Relaxed structures from a DFT study of these cases:
- a Ge dangling bond (backed by two Ge and one O) with Sb in place of the Ge near the interface of Al2O3 on Ge(001)
- a Ge dangling bond (backed by two Ge and one O) near the interface of Al2O3 on Ge(001)

They can include metastable forms and reference structures, such as a clean host or a free molecule. Learned potentials proposed many of the starting structures, and made any amorphous part.

A periodic cell (Al52Ge95H3O90Sb, charge -2), relaxed in r2SCAN:
241
Lattice="11.3521 0 0 0 11.3521 0 0.9681 0.4424 29.8057" pbc="T T T"
O 8.519 8.747 0.07
Ge 5.012 10.578 0.429
Ge 2.055 1.959 0.526
Ge 4.39 4.234 0.487
Ge 7.476 1.427 0.69
Ge 10.586 4.884 0.737
Ge 1.069 6.545 0.812
Ge 7.453 7.45 0.825
Ge 9.873 9.709 0.874
Ge 3.346 0.325 1.9
Ge 5.968 2.939 1.923
Ge 0.288 3.033 1.917
Ge 3.066 5.741 1.967
Ge 5.824 8.802 1.978
Ge 8.833 5.86 2.099
Ge 0.229 8.474 2.082
Ge 8.768 0.067 2.193
Ge 1.745 10.129 3.232
Ge 4.458 7.262 3.342
Ge 10.276 1.559 3.397
Ge 7.327 4.418 3.377
Ge 4.626 1.601 3.511
Ge 1.742 4.304 3.474
Ge 7.323 10.006 3.548
Ge 10.169 7.232 3.629
Ge 0.352 0.141 4.792
Ge 8.789 2.982 4.791
Ge 5.922 5.861 4.794
Ge 3.073 8.689 4.776
Ge 5.969 0.134 4.923
Ge 3.148 2.949 4.92
Ge 0.29 5.743 4.882
Ge 8.755 8.652 4.987
Ge 1.677 7.243 6.236
Ge 1.718 1.525 6.31
Ge 7.405 1.575 6.282
Ge 4.543 4.436 6.27
Ge 10.193 4.36 6.286
Ge 7.327 7.207 6.326
Ge 4.503 10.061 6.267
Ge 10.239 10.113 6.268
Ge 8.824 0.169 7.704
Ge 0.263 2.951 7.706
Ge 5.964 2.999 7.68
Ge 3.098 5.838 7.671
Ge 8.778 5.786 7.711
Ge 0.263 8.642 7.672
Ge 5.916 8.659 7.707
Ge 3.122 11.461 7.726
Ge 4.549 1.569 9.12
Ge 1.686 4.403 9.113
Ge 7.366 4.38 9.139
Ge 4.487 7.246 9.105
Ge 10.203 7.223 9.124
Ge 1.676 10.042 9.1
Ge 7.376 10.088 9.105
Ge 10.218 1.556 9.163
Ge 3.075 2.945 10.539
Ge 5.902 5.82 10.485
Ge 3.068 8.641 10.527
Ge 8.775 8.652 10.529
Ge 11.642 11.454 10.529
Ge 5.993 0.177 10.551
Ge 8.794 2.982 10.568
Ge 11.633 5.817 10.572
Ge 4.478 4.42 11.912
Ge 7.317 7.214 11.899
Ge 4.493 10.092 11.878
Ge 1.662 1.506 11.996
Ge 7.417 1.574 12.033
Ge 10.234 4.361 12.001
Ge 1.679 7.272 12.023
Ge 10.21 10.072 11.954
Ge 5.932 3.075 13.329
Ge 8.796 5.845 13.316
Ge 5.888 8.673 13.255
Ge 3.089 5.806 13.402
Ge 3.115 11.439 13.393
Ge 8.931 11.524 13.439
Ge 11.589 2.885 13.468
Ge 11.616 8.724 13.453
Ge 7.321 10.101 14.605
Ge 4.611 1.533 14.711
Ge 7.497 4.336 14.792
Ge 1.599 4.418 14.811
Ge 10.185 7.227 14.785
Ge 4.505 7.301 14.752
Ge 1.699 10.119 14.96
Ge 10.136 1.657 15.149
Ge 6.387 0.498 15.975
Ge 6.254 6.07 15.957
Ge 8.556 8.59 16.011
Ge 3.049 2.849 16.062
Sb 10.872 5.19 16.239
Ge 2.881 8.388 16.25
Ge 7.931 2.434 16.35
Ge 0.578 0.43 16.546
O 7.438 7.266 16.674
O 1.988 7 16.824
O 1.777 1.886 17.077
H 5.852 11.483 17.343
O 6.379 3.13 17.372
O 3.679 9.375 17.446
O 9.106 9.494 17.38
O 3.585 3.529 17.631
O 5.772 5.843 17.696
O 8.702 2.299 18.046
O 11.672 11.022 18.082
O 6.525 9.176 18.221
Al 0.963 6.683 18.285
Al 5.237 4.218 18.359
Al 6.611 7.346 18.503
Al 1.847 3.109 18.553
Al 4.832 9.23 18.684
O 1.635 5.013 18.818
Al 7.053 2.418 18.964
O 11.422 2.993 18.977
O 1.139 8.249 19.028
Al 8.339 9.363 18.986
O 5.77 1.304 19.257
O 10.734 6.169 19.343
Al 11.667 9.729 19.308
O 8.132 7.556 19.388
Al 9.877 2.201 19.513
O 5.055 7.693 19.534
O 6.623 3.963 19.721
O 4.361 4.761 19.809
O 10.037 9.164 19.849
Al 11.238 4.569 19.987
O 4.495 10.399 19.968
O 7.708 10.658 20.062
O 2.507 2.974 20.212
Al 6.039 11.316 20.239
O 8.113 1.88 20.337
Al 2.694 4.916 20.295
Al 9.804 7.408 20.288
O 10.267 0.678 20.553
O 9.795 3.718 20.665
O 1.365 10.645 20.665
Al 5.618 4.421 21.105
O 2.957 6.564 21.056
Al 3.102 10.46 21.076
Al 4.516 7.477 21.211
O 1.073 4.93 21.295
Al 8.574 11.662 21.333
Al 11.636 0.401 21.619
Al 8.421 3.124 21.576
O 5.655 6.123 21.675
O 11.185 7.388 21.717
O 8.786 6.963 21.809
Al 2.722 2.375 21.854
Al 1.396 6.592 21.891
O 3.439 0.633 22.027
O 3.515 8.97 21.994
O 6.265 11.517 22.023
O 4.582 3.288 22.056
O 6.257 8.51 22.112
O 0.972 1.858 22.318
O 7.279 4.207 22.336
Al 7.081 6.973 22.256
O 8.819 1.672 22.561
O 8.507 10.339 22.677
Al 10.051 7.102 23.032
Al 4.896 0.585 23.071
Al 6.764 9.874 23.096
O 11.277 10.867 23.143
O 2.579 3.23 23.489
O 1.732 6.685 23.563
Al 3.855 9.045 23.745
Al 4.301 3.449 23.794
O 7.382 6.433 23.942
O 5.105 10.361 23.881
Al 0.899 2.673 24.028
Al 9.761 10.24 23.96
Al 7.117 4.576 24.084
O 10.387 5.781 24.222
O 10.003 8.445 24.175
O 4.826 1.82 24.318
Al 8.866 1.824 24.266
O 10.298 2.88 24.428
O 4.433 7.592 24.41
O 5.308 4.757 24.523
Al 1.049 10.898 24.543
O 7.374 2.745 24.576
O 2.586 9.999 24.633
Al 12.139 5.913 24.7
O 7.144 9.114 24.836
O 9.033 11.563 24.995
O 1.317 1.218 25.05
O 0.876 4.227 25.172
Al 9.943 4.393 25.378
Al 4.91 6.323 25.435
Al 7.646 7.458 25.359
O 11.224 10.056 25.582
O 8.163 4.702 25.664
Al 10.721 8.243 25.929
Al 5.174 1.464 26.055
O 12.026 6.967 26.126
O 6.577 11.723 26.182
Al 7.307 3.232 26.325
Al 6.419 9.964 26.265
O 9.047 7.626 26.405
Al 3.247 10.13 26.354
O 3.723 0.566 26.456
O 6.349 6.866 26.467
O 2.765 3.08 26.658
O 3.777 5.864 26.72
Al 8.395 11.669 26.731
Al 2.121 1.425 26.752
O 5.659 2.973 26.823
O 8.502 2.137 26.937
Al 0.912 3.826 26.947
O 10.451 4.043 27.041
O 2.756 8.495 26.963
O 4.88 9.59 26.96
O 1.697 10.958 27.228
Al 2.146 6.82 27.263
O 7.916 9.952 27.323
Al 11.268 10.557 27.431
O 11.937 2.155 27.488
Al 3.465 4.334 27.611
O 9.987 11.73 27.575
O 10.716 8.89 27.651
Al 10.139 2.265 27.768
O 1.774 5.075 27.857
Al 8.983 8.654 27.941
Al 6.398 6.811 28.273
Al 3.882 8.604 28.43
O 6.242 5.18 28.881
O 8.002 7.449 28.894
H 5.542 10.54 28.877
O 2.611 1.35 28.994
O 2.547 7.311 28.971
Al 2.135 11.03 28.997
O 5.25 7.778 29.062
H 10.979 5.057 29.166
O 11.77 10.781 29.303
O 9.617 2.588 29.437
O 3.952 3.769 29.361
O 3.297 9.907 29.454
O 7.317 0.747 29.67

A periodic cell (Al52Ge95H3O90Sb), relaxed in r2SCAN:
241
Lattice="11.3521 0 0 0 11.3521 0 0.9681 0.4424 29.8057" pbc="T T T"
O 8.523 8.744 0.08
Ge 5.021 10.565 0.417
Ge 2.064 1.954 0.517
Ge 4.397 4.228 0.48
Ge 7.479 1.419 0.683
Ge 10.597 4.872 0.726
Ge 1.076 6.536 0.808
Ge 7.463 7.439 0.824
Ge 9.879 9.703 0.874
Ge 3.357 0.312 1.886
Ge 5.975 2.929 1.916
Ge 0.301 3.027 1.91
Ge 3.077 5.734 1.958
Ge 5.833 8.791 1.971
Ge 8.849 5.846 2.094
Ge 0.24 8.463 2.074
Ge 8.775 0.061 2.188
Ge 1.759 10.116 3.215
Ge 4.471 7.25 3.33
Ge 10.291 1.551 3.382
Ge 7.342 4.404 3.365
Ge 4.639 1.584 3.499
Ge 1.76 4.293 3.463
Ge 7.337 9.992 3.537
Ge 10.187 7.217 3.622
Ge 0.367 0.128 4.773
Ge 8.809 2.972 4.777
Ge 5.938 5.848 4.779
Ge 3.087 8.677 4.761
Ge 5.985 0.117 4.911
Ge 3.165 2.934 4.906
Ge 0.311 5.725 4.871
Ge 8.772 8.636 4.973
Ge 1.701 7.223 6.22
Ge 10.261 10.095 6.246
Ge 1.736 1.508 6.29
Ge 7.435 1.553 6.258
Ge 10.211 4.348 6.275
Ge 4.568 4.417 6.252
Ge 7.343 7.191 6.31
Ge 4.52 10.042 6.251
Ge 6.004 2.982 7.65
Ge 0.284 8.621 7.649
Ge 8.844 0.139 7.687
Ge 0.279 2.927 7.686
Ge 3.13 5.822 7.656
Ge 8.798 5.782 7.7
Ge 5.932 8.637 7.694
Ge 3.143 11.445 7.704
Ge 4.596 1.547 9.072
Ge 10.242 1.519 9.14
Ge 1.704 4.388 9.075
Ge 7.4 4.361 9.119
Ge 4.523 7.218 9.104
Ge 10.215 7.23 9.114
Ge 1.709 10.006 9.069
Ge 7.389 10.063 9.091
Ge 3.133 2.938 10.463
Ge 8.818 2.945 10.538
Ge 5.952 5.794 10.489
Ge 11.648 5.808 10.528
Ge 3.098 8.618 10.517
Ge 11.671 11.402 10.497
Ge 6.006 11.5 10.533
Ge 8.788 8.656 10.551
Ge 1.776 1.439 11.873
Ge 10.278 4.324 11.939
Ge 4.502 4.394 11.883
Ge 7.347 7.191 11.929
Ge 4.538 10.044 11.879
Ge 7.43 1.553 12.008
Ge 1.685 7.251 11.986
Ge 10.236 10.08 11.982
Ge 11.759 2.848 13.276
Ge 5.893 2.995 13.31
Ge 8.82 5.752 13.31
Ge 5.916 8.659 13.305
Ge 3.131 5.813 13.35
Ge 3.133 11.388 13.38
Ge 8.973 0.251 13.473
Ge 11.59 8.641 13.455
Ge 7.444 10.065 14.613
Ge 4.639 1.433 14.742
Ge 1.747 4.309 14.71
Ge 7.395 4.322 14.737
Ge 10.223 7.068 14.825
Ge 4.452 7.302 14.775
Ge 1.636 10.105 14.909
Ge 10.356 1.867 15.051
Ge 6.424 0.389 16.005
Ge 6.212 6.076 15.984
Ge 8.612 8.498 16.041
Ge 3.114 2.785 16.097
Sb 10.954 4.851 16.136
Ge 2.732 8.36 16.267
Ge 7.705 2.508 16.425
Ge 0.608 0.465 16.578
O 7.428 7.235 16.686
O 1.627 7.088 16.826
O 1.807 1.88 17.116
O 6.271 3.126 17.393
O 9.098 9.475 17.378
H 5.907 11.5 17.412
O 3.611 9.261 17.46
O 3.56 3.563 17.647
O 5.739 5.852 17.716
O 8.641 2.346 18.021
O 11.674 11.02 18.076
O 6.481 9.171 18.215
Al 5.184 4.253 18.41
Al 1.003 6.789 18.477
Al 6.585 7.356 18.541
Al 1.842 3.148 18.576
Al 4.784 9.206 18.697
O 1.638 5.074 18.823
Al 7.011 2.424 19.02
O 11.402 3.04 18.956
Al 8.331 9.375 18.987
O 5.754 1.281 19.249
O 1.244 8.331 19.201
O 10.746 6.234 19.281
O 8.125 7.575 19.387
Al 11.679 9.784 19.381
Al 9.852 2.235 19.518
O 5.038 7.688 19.563
O 6.569 3.979 19.714
O 4.327 4.789 19.848
O 10.04 9.181 19.836
Al 11.212 4.61 19.98
O 4.458 10.401 19.956
O 7.701 10.675 20.048
O 2.476 3.013 20.233
Al 6.015 11.294 20.244
O 8.107 1.916 20.344
Al 2.669 4.94 20.345
Al 9.784 7.44 20.307
O 10.252 0.711 20.543
O 9.768 3.764 20.644
O 1.346 10.713 20.688
Al 5.605 4.437 21.142
O 2.94 6.585 21.087
Al 3.081 10.481 21.094
Al 8.547 0.322 21.349
O 1.031 4.983 21.285
Al 4.506 7.502 21.256
Al 11.607 0.453 21.646
Al 8.433 3.144 21.609
O 5.641 6.136 21.696
O 11.146 7.398 21.704
O 8.765 6.972 21.804
Al 2.715 2.392 21.877
Al 1.373 6.64 21.909
O 3.436 0.656 22.028
O 3.497 8.993 22.006
O 6.264 11.537 22.012
O 4.57 3.293 22.068
O 6.241 8.526 22.106
O 0.955 1.903 22.326
O 7.264 4.22 22.331
Al 7.065 6.989 22.274
O 8.827 1.685 22.569
O 8.496 10.349 22.677
Al 10.025 7.107 23.044
Al 4.896 0.604 23.074
Al 6.755 9.876 23.115
O 11.261 10.896 23.15
O 2.57 3.258 23.497
O 1.689 6.735 23.577
Al 4.292 3.461 23.816
Al 3.841 9.065 23.759
O 7.385 6.445 23.947
O 5.099 10.377 23.873
Al 0.889 2.698 24.049
Al 9.752 10.252 23.973
Al 7.109 4.589 24.094
O 10.371 5.788 24.224
O 9.991 8.456 24.174
O 4.818 1.831 24.326
Al 8.86 1.837 24.284
O 10.287 2.898 24.434
O 4.428 7.598 24.386
O 5.303 4.774 24.522
O 7.367 2.763 24.574
O 2.576 10.016 24.64
Al 1.038 10.915 24.554
Al 12.121 5.93 24.714
O 7.133 9.122 24.839
O 9.016 11.572 24.999
O 1.31 1.235 25.053
O 0.869 4.246 25.181
Al 9.929 4.408 25.394
Al 4.9 6.341 25.435
Al 7.641 7.468 25.369
O 11.206 10.069 25.581
O 8.149 4.717 25.673
Al 10.715 8.255 25.936
Al 5.164 1.472 26.066
O 12.014 6.976 26.141
O 6.569 11.733 26.191
Al 7.296 3.245 26.331
Al 6.414 9.974 26.276
O 9.043 7.635 26.409
Al 3.236 10.14 26.364
O 3.715 0.573 26.463
O 6.339 6.882 26.469
O 2.761 3.09 26.653
O 3.769 5.874 26.715
Al 8.386 11.68 26.74
Al 2.115 1.436 26.757
O 5.646 2.987 26.825
O 8.498 2.15 26.93
Al 0.909 3.839 26.956
O 2.751 8.502 26.966
O 4.872 9.595 26.961
O 10.446 4.056 27.051
O 1.685 10.966 27.227
Al 2.141 6.826 27.268
O 7.91 9.959 27.329
Al 11.257 10.57 27.435
O 11.933 2.167 27.491
Al 3.469 4.339 27.606
O 9.978 11.743 27.581
O 10.709 8.904 27.655
Al 10.136 2.277 27.769
O 1.778 5.081 27.868
Al 8.979 8.661 27.943
Al 6.394 6.819 28.276
Al 3.882 8.609 28.433
O 6.243 5.183 28.877
O 8.002 7.449 28.897
H 5.548 10.524 28.868
O 2.608 1.353 28.988
O 2.551 7.317 28.973
Al 2.131 11.033 28.995
O 5.25 7.786 29.071
H 10.978 5.042 29.16
O 11.766 10.789 29.308
O 9.616 2.596 29.441
O 3.959 3.765 29.363
O 3.295 9.914 29.458
O 7.322 0.74 29.664

A periodic cell (Al52Ge95H3O90Sb), relaxed in r2SCAN:
241
Lattice="11.3521 0 0 0 11.3521 0 0.9681 0.4424 29.8057" pbc="T T T"
O 8.52 8.75 0.08
Ge 5.017 10.575 0.415
Ge 2.061 1.958 0.518
Ge 4.397 4.233 0.479
Ge 7.477 1.425 0.682
Ge 10.592 4.882 0.725
Ge 1.075 6.543 0.808
Ge 7.459 7.446 0.828
Ge 9.877 9.711 0.872
Ge 3.354 0.321 1.888
Ge 5.975 2.938 1.913
Ge 0.295 3.037 1.91
Ge 3.077 5.742 1.953
Ge 5.828 8.802 1.97
Ge 8.848 5.857 2.096
Ge 0.239 8.474 2.07
Ge 8.772 0.068 2.185
Ge 1.754 10.126 3.215
Ge 4.465 7.259 3.329
Ge 10.282 1.559 3.382
Ge 7.338 4.413 3.365
Ge 4.635 1.598 3.496
Ge 1.758 4.307 3.458
Ge 7.332 10.004 3.534
Ge 10.186 7.233 3.618
Ge 0.361 0.139 4.772
Ge 8.799 2.979 4.778
Ge 5.932 5.857 4.776
Ge 3.081 8.687 4.759
Ge 5.981 0.133 4.904
Ge 3.159 2.947 4.9
Ge 0.313 5.747 4.863
Ge 8.768 8.65 4.967
Ge 10.215 4.364 6.25
Ge 1.694 7.245 6.231
Ge 4.516 10.056 6.238
Ge 10.249 10.109 6.246
Ge 1.731 1.523 6.282
Ge 7.415 1.567 6.268
Ge 4.556 4.43 6.25
Ge 7.341 7.203 6.3
Ge 8.836 0.157 7.686
Ge 0.277 2.953 7.666
Ge 5.973 2.993 7.663
Ge 3.124 5.835 7.657
Ge 8.802 5.785 7.67
Ge 0.27 8.645 7.66
Ge 5.932 8.656 7.675
Ge 3.138 11.456 7.689
Ge 4.56 1.548 9.093
Ge 10.235 1.563 9.117
Ge 1.7 4.395 9.079
Ge 7.404 4.376 9.091
Ge 4.527 7.243 9.085
Ge 10.201 7.221 9.103
Ge 1.697 10.05 9.071
Ge 7.381 10.075 9.084
Ge 5.977 5.822 10.446
Ge 6.002 0.161 10.534
Ge 3.089 2.933 10.499
Ge 8.799 2.961 10.525
Ge 11.642 5.809 10.527
Ge 3.094 8.643 10.486
Ge 8.776 8.646 10.523
Ge 11.667 11.482 10.484
Ge 4.556 4.391 11.808
Ge 10.244 4.342 11.937
Ge 7.329 7.213 11.938
Ge 4.503 10.076 11.865
Ge 10.223 10.11 11.878
Ge 1.686 1.504 11.984
Ge 7.432 1.561 12.007
Ge 1.694 7.269 11.953
Ge 3.171 5.787 13.236
Ge 5.926 3.039 13.297
Ge 8.804 5.776 13.297
Ge 5.854 8.666 13.301
Ge 11.631 8.763 13.338
Ge 11.551 2.844 13.428
Ge 3.135 11.423 13.392
Ge 8.944 11.512 13.408
Ge 1.8 4.305 14.592
Ge 10.175 7.308 14.641
Ge 7.344 10.094 14.594
Ge 4.646 1.493 14.719
Ge 7.438 4.327 14.765
Ge 4.453 7.206 14.756
Ge 1.634 10.143 14.922
Ge 10.123 1.631 15.14
Ge 6.444 0.496 15.975
Ge 6.251 6.064 15.98
Ge 8.552 8.577 16.008
Ge 3.099 2.797 16.083
Sb 11.488 5.607 16.106
Ge 2.738 8.33 16.166
Ge 7.921 2.482 16.371
Ge 0.565 0.441 16.562
O 7.463 7.24 16.662
O 1.472 7.057 16.883
O 1.769 1.911 17.078
O 6.372 3.139 17.374
O 3.586 9.111 17.449
O 9.105 9.49 17.365
H 5.94 11.525 17.37
O 3.572 3.557 17.631
O 5.775 5.851 17.713
O 8.705 2.329 18.05
O 11.714 11.001 18.082
O 6.475 9.154 18.191
Al 5.246 4.227 18.39
Al 6.601 7.349 18.541
Al 1.852 3.142 18.571
Al 1.036 6.792 18.654
Al 4.778 9.173 18.68
O 1.69 5.092 18.841
Al 7.05 2.413 18.978
O 11.422 3.055 18.981
Al 8.354 9.369 18.975
O 5.78 1.276 19.219
O 1.315 8.36 19.252
O 10.778 6.227 19.354
O 8.144 7.575 19.385
Al 11.705 9.798 19.397
Al 9.872 2.223 19.529
O 5.057 7.676 19.572
O 6.611 3.957 19.725
O 4.366 4.769 19.826
O 10.07 9.165 19.827
O 4.452 10.393 19.918
Al 11.216 4.582 20.032
O 7.71 10.653 20.039
O 2.498 2.998 20.227
Al 6.023 11.286 20.212
O 8.112 1.89 20.343
Al 9.789 7.442 20.334
Al 2.716 4.91 20.356
O 10.264 0.696 20.549
O 9.773 3.743 20.673
O 1.358 10.72 20.702
Al 5.628 4.423 21.133
O 2.96 6.566 21.093
Al 3.095 10.475 21.085
O 1.064 4.957 21.305
Al 4.529 7.497 21.265
Al 8.544 11.664 21.345
Al 8.415 3.122 21.603
Al 11.613 0.45 21.659
O 5.657 6.122 21.696
O 11.175 7.383 21.736
O 8.778 6.976 21.816
Al 2.723 2.382 21.878
Al 1.401 6.609 21.943
O 3.451 0.65 22.019
O 3.513 8.99 22.001
O 6.267 11.52 21.987
O 4.569 3.3 22.062
O 6.245 8.51 22.108
O 0.962 1.901 22.33
O 7.267 4.209 22.34
Al 7.075 6.976 22.282
O 8.819 1.671 22.572
O 8.501 10.336 22.676
Al 4.912 0.6 23.062
Al 10.036 7.1 23.061
Al 6.762 9.865 23.111
O 11.265 10.89 23.158
O 2.579 3.246 23.502
O 1.731 6.698 23.604
Al 4.301 3.459 23.812
Al 3.852 9.065 23.757
O 5.112 10.376 23.867
O 7.4 6.437 23.952
Al 9.754 10.247 23.977
Al 0.898 2.692 24.055
Al 7.116 4.58 24.101
O 10.384 5.781 24.235
O 9.997 8.452 24.184
O 4.833 1.827 24.314
Al 8.864 1.831 24.285
O 10.292 2.891 24.436
O 4.444 7.598 24.382
O 5.309 4.771 24.524
O 7.374 2.757 24.581
O 2.584 10.011 24.638
Al 1.044 10.909 24.56
Al 12.132 5.918 24.732
O 7.14 9.116 24.838
O 9.021 11.566 25.002
O 1.316 1.229 25.057
O 0.874 4.233 25.189
Al 9.935 4.397 25.4
Al 4.904 6.339 25.434
Al 7.648 7.464 25.374
O 11.215 10.063 25.588
O 8.156 4.711 25.68
Al 10.72 8.252 25.946
Al 5.171 1.468 26.058
O 12.017 6.972 26.15
O 6.575 11.729 26.188
Al 7.3 3.239 26.338
Al 6.421 9.97 26.275
O 9.048 7.632 26.416
Al 3.243 10.137 26.363
O 3.721 0.57 26.456
O 6.343 6.88 26.469
O 2.765 3.086 26.659
O 3.773 5.872 26.714
Al 8.39 11.676 26.743
Al 2.123 1.431 26.762
O 5.648 2.982 26.823
O 8.501 2.145 26.938
Al 0.915 3.83 26.965
O 2.758 8.499 26.964
O 4.878 9.593 26.96
O 10.452 4.049 27.057
O 1.694 10.962 27.23
Al 2.148 6.824 27.271
O 7.914 9.956 27.331
Al 11.264 10.568 27.44
O 11.938 2.159 27.497
Al 3.476 4.337 27.607
O 9.982 11.739 27.584
O 10.714 8.902 27.663
Al 10.14 2.271 27.775
O 1.784 5.078 27.871
Al 8.983 8.661 27.951
Al 6.398 6.818 28.276
Al 3.886 8.608 28.433
O 6.24 5.181 28.87
O 8.004 7.449 28.901
H 5.544 10.534 28.865
O 2.616 1.352 28.988
O 2.555 7.318 28.974
Al 2.137 11.031 28.998
O 5.254 7.786 29.072
H 10.975 5.054 29.159
O 11.771 10.793 29.308
O 9.621 2.597 29.444
O 3.96 3.766 29.365
O 3.3 9.912 29.46
O 7.32 0.747 29.662
